First-principles data

| compound | symmetry | case | functional | remark | work function [eV] |
|---|---|---|---|---|---|
| Mg2Hf2Ti | I4/mmm | (110) surface, 8.5 Å film | HSE06 | - | 3.7 |
| tetragonal Cd2 Hg1(001) | I4/mmm | 13.0 Å film | LDA | - | 4.2 |
| monoclinic Au3 Pd4 Ta2(001) | C2/m | 16.3 Å film | HSE06 | - | 4.8 |
| MgIr2Sn2 | P-3m1 | (0001) surface, 10.8 Å film | r²SCAN | - | 4.7 |
| orthorhombic Ag2 Mg1 Se4 Te1(110) | Imma | 8.3 Å film | v2-sregTM | - | 4.8 |
| tetragonal Al1 Nb2 Ru3(101) | P4/mmm | 11.7 Å film | GGA-PBEsol | - | 3.7 |
| tetragonal Mg1 Pt2 Sc2(100) | P4/mbm | 14.9 Å film | HSE06 | - | 3.5 |
| tetragonal Cu1 P2 Pd7(100) | I4/mmm | 5.8 Å film | r²SCAN | - | 4.7 |
| In1 Ru1 Sc1 | - | (10-10)-cut slab, about 11 Å thick (on the ordered crystal's own axes), with Cd for the outermost In | HSE03 | - | 4.0 |
| Sc3RhGa3Si2 | P-62m | (10-10) surface, 11.3 Å film | HSE12 | - | 3.5 |
| orthorhombic Ge1 In1 La2(110) | Amm2 | 9.4 Å film | GGA-PBEsol | - | 3.3 |
| AgBrCl | Cm | sheet, 1 layer | optB86b-vdW | doubtful | 6.4 |
| CaPd4Ga2Al | R-3m | (10-10) surface, 3.7 Å film | AM05 | - | 3.1 |
| PdAg4Sn | - | (100) film, about 9 Å thick (on the ordered crystal's own axes), with Cu for the outermost Ag | TM | - | 4.7 |
| tetragonal Fe2 Ni1 Pt1(100) | I-4m2 | 3.7 Å film | HSEsol | - | 4.2 |
| Co1 Ti1 | - | (001)-cut slab, about 8 Å thick | BEEF-vdW | - | 4.5 |
| rhombohedral Co4 Ir3(11-20) | R3m | 5.2 Å film | GGA-PBEsol | - | 4.9 |
| Co3 Ge2 Zn2 | - | (0001)-cut slab, about 13 Å thick (on the ordered crystal's own axes), with Cd for the outermost Zn | vdW-DF2 | - | 4.3 |
| Ta3Cr | - | (110) film, about 9 Å thick | r²SCAN | - | 4.7 |
| Bi2 La3 Se1 | - | (10-10)-cut slab, about 12 Å thick (on the ordered crystal's own axes), with Sb for the outermost Bi | HSE06 | - | 3.0 |
| monoclinic Ga1 Pt2 Si1(001) | P21/m | 18.7 Å film | GGA-PBEsol | - | 4.2 |
| HfFeP | Pnma | (100) surface, 9.3 Å film | MS-PBEl | - | 4.6 |
| Nb1 O8 Ti1 W2 | - | (010)-cut slab, about 10 Å thick (on the ordered crystal's own axes), with S for the outermost O | r²SCAN | - | 4.9 |
| trigonal C2 Hf2 N1 Zr1(11-20) | P3m1 | 4.9 Å film | HSE06 | - | 3.4 |